DFT results

Formula	Symmetry	Case	Method	Result
ScPbIO6	P312	neutral I self-interstitial, supercell of 27 atoms	HSE06	computed widest band gap in the vicinity of the Fermi level 1.047 eV; computed energy separation between the highest filled and lowest empty states 0.828 eV; total magnetization of the cell 1 μ_B; maximum local spin moment 0.280 μ_B
HgZn3Se4	Cm	Al substituting for Hg (site 2 of 2), 25% Al	HSE06	computed widest band gap in the vicinity of the Fermi level 1.570 eV; computed energy separation between the highest filled and lowest empty states 0.000 eV
Al4N3P	Cmc21	neutral H interstitial, supercell of 48 atoms	optB86b-vdW	computed widest band gap in the vicinity of the Fermi level 1.260 eV; computed energy separation between the highest filled and lowest empty states 0.169 eV
CdHg3ZnS5	Cm	neutral Hg-on-S antisite (site 1 of 5), supercell of 30 atoms	TPSSh	computed widest band gap in the vicinity of the Fermi level 0.556 eV; computed energy separation between the highest filled and lowest empty states 0.000 eV; maximum local spin moment 0.000 μ_B